[ωB97M-V/SMD//B3LYP-D4] the aqueous oxidation of the Si-H bond of Si(SiH3)2(OH)-H (a cluster model of silicon) by H2O2 with NH3, 3 further explicit waters, etchant at 1 mol/L, its parts already together, multistep oxidation (remark: this method missed its lab check): activation free energy at 25 °C (largest rise from the reactants or any earlier minimum) = 99.9 kJ/mol, base-10 logarithm of the per-bond Eyring rate in s⁻¹ at 25 °C and a pre-associated etchant concentration of 1 mol L⁻¹ = -4.7
[r2SCAN-D4/SMD//B3LYP-D4] cleavage of the Sc–O bond by H2O2 (O–O bond retained) in water for the ScCl2(H2O)-OSc(OH)2(H2O) cluster model of Sc2O3, plus 3 explicit H2O, etchant conc. 1 M, route beginning with attachment of the incoming group to the metal (remark: this method missed its lab check; the metal has fewer neighbors than in many solids, so may react far more easily than its film; the metal may hold too few waters; ωB97M-V's barriers on metals are below measured ones; forms with a further bridge, which can be much lower, were left out): activation free energy at 25 °C (largest rise from the reactants or any earlier minimum) = 45.4 kJ/mol, log10 of the pseudo-first-order Eyring rate constant per bond in s⁻¹ at 25 °C and 1 mol/L etchant = 4.8
[ωB97M-V/SMD//B3LYP-D4] water attack on the Si-O bond of Si(CF3)(OH)2-OSiH3 that cleaves it with H3PO4 assistance, in aqueous solution (cluster model of a low-k dielectric or silane monolayer), associative alternative to the lowest reaction path identified, at 1 M etchant with 3 more explicit waters (remark: this method missed its lab check): activation free energy at 25 °C (largest rise from the reactants or any earlier minimum) = 56.1 kJ/mol
[PBE0-D3(BJ)/SMD//B3LYP-D4] aqueous cleavage of the Ge-Ge bond of GeH3-GeH3 (a cluster model of germanium) by water (helped by NH3), adduct-free direct pathway, 1 M etchant, 3 added explicit waters (remark: this method missed its lab check; ωB97M-V's barriers for Ge and SiGe are far above those from measured etch rates): activation free energy at 25 °C (largest rise from the reactants or any earlier minimum) = 127.5 kJ/mol, log10 of the pseudo-first-order Eyring rate constant per bond in s⁻¹ at 25 °C and 1 mol/L etchant = -9.5
[DLPNO-CCSD(T)/CBS//B3LYP-D4 plus ωB97M-V/SMD solvation] Si-O hydrolysis step in acidic wet etching of SiGe (modeled by the SiH2(GeH3)-OH cluster) with aqueous H3O⁺, plus 3 explicit H2O, etchant conc. 1 M, proceeding associatively (remark: this method missed its lab check; probably too high, as the hydronium must stay beside the bond): activation free energy at 25 °C (largest rise from the reactants or any earlier minimum) = 52.6 kJ/mol, log10 of the pseudo-first-order Eyring rate constant per bond in s⁻¹ at 25 °C and 1 mol/L etchant = 3.6
[PBE0-D3(BJ)/SMD//B3LYP-D4] aqueous cleavage of the Si-H bond of SiH2(NH2)-H (a cluster model of hydrogen-rich nitride or polysilazane) by HF, plus 3 explicit H2O, etchant conc. 1 M, proceeding associatively (remark: this method missed its lab check; probably overstates the barrier, as another protonated group would leave first): activation free energy at 25 °C (largest rise from the reactants or any earlier minimum) = 91.9 kJ/mol, log10 of the pseudo-first-order Eyring rate constant per bond in s⁻¹ at 25 °C and 1 mol/L etchant = -3.3
[PBE0-D3(BJ)/SMD//B3LYP-D4] Si-N bond breaking by H2O (H3PO4-assisted, aqueous, Si3N4 cluster model Si(NH2)2F-NHSiH3), plus 3 explicit H2O, etchant conc. 1 M, proceeding associatively (remark: this method missed its lab check; probably overstates the barrier, as another protonated group would leave first; another of the molecules may react from a side branch more easily; ωB97M-V's Si-N barriers are far below those from measured etch rates): activation free energy at 25 °C (largest rise from the reactants or any earlier minimum) = 65.3 kJ/mol, log10 of the pseudo-first-order Eyring rate constant per bond in s⁻¹ at 25 °C and 1 mol/L etchant = 1.4
[DLPNO-CCSD(T)/CBS//B3LYP-D4 plus ωB97M-V/SMD solvation] acid attack by aqueous H3O⁺ on the silicon nitride model cluster Si(NH2)2(OH)-NHSiH3 with hydrolysis of its Si–N bond, A-type (associative) path, +1 explicit H2O, 1 M etchant (remark: this method missed its lab check; probably overstates the barrier, as another protonated group would leave first; with so few waters the barrier may be far off; ωB97M-V's Si-N barriers are far below those from measured etch rates): activation free energy at 25 °C (largest rise from the reactants or any earlier minimum) = 103.7 kJ/mol, log10 of the pseudo-first-order Eyring rate constant per bond in s⁻¹ at 25 °C and 1 mol/L etchant = -5.4
[ωB97M-V/SMD//B3LYP-D4] the aqueous oxidation of the Ge-H bond of Ge(GeH3)3-H (a cluster model of germanium) by peracetic acid with HF, 3 further explicit waters, etchant at 1 mol/L, its parts already together, one-step oxidation (remark: this method missed its lab check; B3LYP-D4 and ωB97M-V disagree, so the saddle may be misplaced; probably too high, as this functional overestimates saddles with a long O-O bond; ωB97M-V's barriers for Ge and SiGe are far above those from measured etch rates): activation free energy at 25 °C (largest rise from the reactants or any earlier minimum) = 117.0 kJ/mol, base-10 logarithm of the per-bond Eyring rate in s⁻¹ at 25 °C and a pre-associated etchant concentration of 1 mol L⁻¹ = -7.7
[PBE0-D3(BJ)/SMD//B3LYP-D4] the aqueous cleavage of the Si-O bond of Si(OH)3-OSi(OH)2F (a cluster model of SiO2) by HF, 3 further explicit waters, etchant at 1 mol/L, associative path (remark: this method missed its lab check): activation free energy at 25 °C (largest rise from the reactants or any earlier minimum) = 47.1 kJ/mol, log10 of the pseudo-first-order Eyring rate constant per bond in s⁻¹ at 25 °C and 1 mol/L etchant = 4.5
[LC-ωPBE-D3(BJ)/SMD//B3LYP-D4] cleavage of the Si–O bond by HF in water for the Si(OH)3-OSi(OH)3 cluster model of SiO2, A-type (associative) path, +1 explicit H2O, 1 M etchant (remark: this method missed its lab check): activation free energy at 25 °C (largest rise from the reactants or any earlier minimum) = 70.1 kJ/mol, log10 of the pseudo-first-order Eyring rate constant per bond in s⁻¹ at 25 °C and 1 mol/L etchant = 0.5
[ωB97M-V/C-PCM//B3LYP-D4] Si-Si bond oxidation by H2O2 in water (silicon cluster model SiH2(SiH3)-SiH3), 4 additional explicit water molecules, 1 M etchant, stepwise oxidation (remark: this method missed its lab check): activation free energy at 25 °C (largest rise from the reactants or any earlier minimum) = 125.2 kJ/mol, log10 of the pseudo-first-order Eyring rate constant per bond in s⁻¹ at 25 °C and 1 mol/L etchant = -9.1
[PBE0-D3(BJ)/SMD//B3LYP-D4] splitting of Si(CH3)(OH)2–OSiH3 (a cluster mimicking low-k organosilica) at the Si–O bond by HF under aqueous conditions, A-type (associative) path, +1 explicit H2O, 1 M etchant (remark: this method missed its lab check): activation free energy at 25 °C (largest rise from the reactants or any earlier minimum) = 88.9 kJ/mol, log10 of the pseudo-first-order Eyring rate constant per bond in s⁻¹ at 25 °C and 1 mol/L etchant = -2.8
[DLPNO-CCSD(T)/CBS//B3LYP-D4 plus ωB97M-V/SMD solvation] nucleophilic cleavage of the Si–O bond in Si(OH)F2-OH by aqueous F⁻, plus 3 explicit H2O, etchant conc. 1 M, proceeding associatively (remark: this method missed its lab check): activation free energy at 25 °C (largest rise from the reactants or any earlier minimum) = 86.2 kJ/mol, log10 of the pseudo-first-order Eyring rate constant per bond in s⁻¹ at 25 °C and 1 mol/L etchant = -2.3
[r2SCAN-D4/SMD//B3LYP-D4] the aqueous cleavage of the Si-Ge bond of SiH3-GeH3 (a cluster model of SiGe) by F⁻ with NH4⁺, 3 further explicit waters, etchant at 1 mol/L, its parts already together, associative path (remark: this method missed its lab check; ωB97M-V's barriers for Ge and SiGe are far above those from measured etch rates): activation free energy at 25 °C (largest rise from the reactants or any earlier minimum) = 74.7 kJ/mol, base-10 logarithm of the per-bond Eyring rate in s⁻¹ at 25 °C and a pre-associated etchant concentration of 1 mol L⁻¹ = -0.3
[r2SCAN-D4/SMD//B3LYP-D4] aq. HO2⁻ oxidation of SiF3-SnH3 (Si-Sn bond, cluster model for SiGeSn), 3 further explicit waters, etchant at 1 mol/L, a second alternative to the lowest path found, multistep oxidation (remark: this method missed its lab check): activation free energy at 25 °C (largest rise from the reactants or any earlier minimum) = 37.9 kJ/mol
[r2SCAN-D4/SMD//B3LYP-D4] cleavage of the Si–O bond by aqueous F⁻ in the SiF3-OSiH3 cluster model of SiO2, associative alternative to the lowest reaction path identified, at 1 M etchant with 4 more explicit waters (remark: this method missed its lab check; rough, as a constrained structure stands in for a saddle): activation free energy at 25 °C (largest rise from the reactants or any earlier minimum) = 30.7 kJ/mol
[PBE0-D3(BJ)/SMD//B3LYP-D4] the aqueous cleavage of the Si-Sb bond of Si(OH)3-SbH2 (a cluster model of antimony-doped silicon) by HF, 3 further explicit waters, etchant at 1 mol/L, associative path (remark: this method missed its lab check): activation free energy at 25 °C (largest rise from the reactants or any earlier minimum) = 54.1 kJ/mol, log10 of the pseudo-first-order Eyring rate constant per bond in s⁻¹ at 25 °C and 1 mol/L etchant = 3.3
[r2SCAN-D4/SMD//B3LYP-D4] Si–Br bond-breaking reaction in water between HF and the Si(SiH3)3–Br cluster model of halogen-etched Si, A-type (associative) path, +1 explicit H2O, 1 M etchant (remark: this method missed its lab check): activation free energy at 25 °C (largest rise from the reactants or any earlier minimum) = 36.1 kJ/mol, log10 of the pseudo-first-order Eyring rate constant per bond in s⁻¹ at 25 °C and 1 mol/L etchant = 6.5
[r2SCAN-D4/SMD//B3LYP-D4] In-N hydrolysis step in acidic wet etching of InN (modeled by the InCl2(H2O)-NHIn(OH)2(H2O) cluster) with aqueous H3O⁺, 3 extra explicit H2O, [etchant] = 1 M, hydrolysis pathway (remark: this method missed its lab check; the metal has fewer neighbors than in many solids, so may react far more easily than its film; the metal may hold too few waters; ωB97M-V's barriers on metals are below measured ones; forms with a further bridge, which can be much lower, were left out): activation free energy at 25 °C (largest rise from the reactants or any earlier minimum) = 65.1 kJ/mol, log10 of the pseudo-first-order Eyring rate constant per bond in s⁻¹ at 25 °C and 1 mol/L etchant = 1.4
[r2SCAN-D4/SMD//B3LYP-D4] aqueous cleavage of the B-O bond of B(OH)2-OPO(OH)2 (a cluster model of borophosphosilicate glass) by water (helped by H3PO4), plus 3 explicit H2O, etchant conc. 1 M, proceeding associatively (remark: this method missed its lab check): activation free energy at 25 °C (largest rise from the reactants or any earlier minimum) = 32.4 kJ/mol, log10 of the pseudo-first-order Eyring rate constant per bond in s⁻¹ at 25 °C and 1 mol/L etchant = 7.1
[LC-ωPBE-D3(BJ)/SMD//B3LYP-D4] tin-oxo resist model compound Sn(CH3)2(OH)-OSn(OH)2CH3 undergoing Sn–O cleavage by HCl in aqueous medium, 1 M pre-complexed etchant, +3 explicit H2O, new metal-ligand bond forms first (remark: this method missed its lab check; the vibrations don't confirm a saddle; a lower path may exist; the metal has fewer neighbors than in many solids, so may react far more easily than its film; the metal may hold too few waters; ωB97M-V's barriers on metals are below measured ones; forms with a further bridge, which can be much lower, were left out): activation free energy at 25 °C (largest rise from the reactants or any earlier minimum) = 24.1 kJ/mol, base-10 logarithm of the per-bond Eyring rate in s⁻¹ at 25 °C and a pre-associated etchant concentration of 1 mol L⁻¹ = 8.6
[ωB97M-V/SMD//B3LYP-D4] cleavage of the Ge–O bond by H3PO4 in water for the GeH(SiH3)2-OH cluster model of SiGe, plus 3 explicit H2O, etchant conc. 1 M, proceeding associatively (remark: this method missed its lab check): activation free energy at 25 °C (largest rise from the reactants or any earlier minimum) = 40.9 kJ/mol, log10 of the pseudo-first-order Eyring rate constant per bond in s⁻¹ at 25 °C and 1 mol/L etchant = 5.6, Eyring log(k_2/M⁻¹ s⁻¹) per bond at 25 °C and infinite dilution = 5.6
[ωB97M-V/SMD//B3LYP-D4] the aqueous cleavage of the Si-O bond of SiF3-OSn(OH)3 (a cluster model of a silicate of Sn) by water, 3 further explicit waters, in pure water, associative path (remark: this method missed its lab check; the metal has fewer neighbors than in many solids, so may react far more easily than its film; the metal may hold too few waters; forms with a further bridge, which can be much lower, were left out): activation free energy at 25 °C (largest rise from the reactants or any earlier minimum) = 40.1 kJ/mol, log₁₀(k_TST/s⁻¹) per bond (pure H₂O, 25 °C) = 5.8
[r2SCAN-D4/SMD//B3LYP-D4] the aqueous cleavage of the Si-N bond of Si(NHSiH3)(NH2)2-NH2 (a cluster model of silicon nitride) by H3PO4 with H3O⁺, 3 further explicit waters, etchant at 1 mol/L, its parts already together, associative path (remark: this method missed its lab check; ωB97M-V's Si-N barriers are far below those from measured etch rates): ΔG‡ at 25 °C (maximum rise in G from the reactants or any prior on- or off-path minimum) = 36.6 kJ/mol, base-10 logarithm of the per-bond Eyring rate in s⁻¹ at 25 °C and a pre-associated etchant concentration of 1 mol L⁻¹ = 6.4
[LC-ωPBE-D3(BJ)/SMD//B3LYP-D4] the aqueous cleavage of the Ga-O bond of [Ga(OH)3-OSi(OH)3]⁻ (a cluster model of a silicate of Ga) by H2O2 (keeping its O-O bond), 3 further explicit waters, etchant at 1 mol/L, an alternative to the lowest path found, a path on which the metal first binds the new group (remark: this method missed its lab check; the metal has fewer neighbors than in many solids, so may react far more easily than its film; the metal may hold too few waters; ωB97M-V's barriers on metals are below measured ones; forms with a further bridge, which can be much lower, were left out): activation free energy at 25 °C (largest rise from the reactants or any earlier minimum) = 77.2 kJ/mol
[r2SCAN-D4/SMD//B3LYP-D4] the aqueous oxidation of the Si-Si bond of SiH3-SiH3 (a cluster model of silicon) by HO2⁻, 2 further explicit waters, etchant at 1 mol/L, multistep oxidation (remark: this method missed its lab check): activation free energy at 25 °C (largest rise from the reactants or any earlier minimum) = 29.3 kJ/mol, log10 of the pseudo-first-order Eyring rate constant per bond in s⁻¹ at 25 °C and 1 mol/L etchant = 7.7
[PBE0-D3(BJ)/SMD//B3LYP-D4] Zn-O bond cleavage in Zn(OH)(H2O)2-OSn(OH)3 (a cluster model for In, Ga, Zn or Sn oxides such as IGZO or ITO) by aqueous HF, plus 3 explicit H2O, etchant conc. 1 M, route beginning with attachment of the incoming group to the metal (remark: this method missed its lab check; the metal has fewer neighbors than in many solids, so may react far more easily than its film; the metal may hold too few waters; ωB97M-V's barriers on metals are below measured ones; forms with a further bridge, which can be much lower, were left out): activation free energy at 25 °C (largest rise from the reactants or any earlier minimum) = 33.2 kJ/mol, log10 of the pseudo-first-order Eyring rate constant per bond in s⁻¹ at 25 °C and 1 mol/L etchant = 7.0
[LC-ωPBE-D3(BJ)/SMD//B3LYP-D4] HF2⁻-mediated W–O bond scission in the WO3 model cluster WO2(OH)-OWO2OH in water, plus 3 explicit H2O, etchant conc. 1 M, route beginning with attachment of the incoming group to the metal (remark: this method missed its lab check; the metal has fewer neighbors than in many solids, so may react far more easily than its film; the metal may hold too few waters; ωB97M-V's barriers on metals are below measured ones; forms with a further bridge, which can be much lower, were left out): activation free energy at 25 °C (largest rise from the reactants or any earlier minimum) = 53.5 kJ/mol, log10 of the pseudo-first-order Eyring rate constant per bond in s⁻¹ at 25 °C and 1 mol/L etchant = 3.4
[ωB97M-V/C-PCM//B3LYP-D4] aqueous cleavage of the Zr-O bond of ZrF3-OSi(OH)3 (a cluster model of a silicate of Zr) by water, extra explicit H2O: 3, medium: pure water, reaction: hydrolysis (remark: this method missed its lab check; the metal has fewer neighbors than in many solids, so may react far more easily than its film; the metal may hold too few waters; ωB97M-V's barriers on metals are below measured ones; forms with a further bridge, which can be much lower, were left out): activation free energy at 25 °C (largest rise from the reactants or any earlier minimum) = 64.6 kJ/mol, log₁₀(k_TST/s⁻¹) per bond (pure H₂O, 25 °C) = 1.5
[PBE0-D3(BJ)/SMD//B3LYP-D4] breaking of the Si–O bond by aqueous H3PO4 in a Si(OH)3-OSi(NH2)3 cluster representing silicon oxynitride, plus 3 explicit H2O, etchant conc. 1 M, proceeding associatively (remark: this method missed its lab check): activation free energy at 25 °C (largest rise from the reactants or any earlier minimum) = 70.2 kJ/mol, log10 of the pseudo-first-order Eyring rate constant per bond in s⁻¹ at 25 °C and 1 mol/L etchant = 0.5
[ωB97M-V/C-PCM//B3LYP-D4] the aqueous cleavage of the Si-O bond of Si(OSiH3)(OH)2-OSiH3 (a cluster model of SiO2) by OH⁻, 4 further explicit waters, etchant at 1 mol/L, associative path (remark: this method missed its lab check): activation free energy at 25 °C (largest rise from the reactants or any earlier minimum) = 59.8 kJ/mol, log10 of the pseudo-first-order Eyring rate constant per bond in s⁻¹ at 25 °C and 1 mol/L etchant = 2.3